Calculated properties

We ran hybrid DFT (HSE06) on Sr₂InAuN₂ [P4mm] (remark: doubtful: it includes the strain energy of another functional's geometry) and found that its alloy formation enthalpy from the P4/nmm parent compounds SrInN and SrAuN is -38.15 meV atom⁻¹.